MACE-MPA-0 (machine-learned potential) gives PtPdNa2P2S8 (space group Fmmm, #69) an average volume per atom of 24.4 Å3/atom.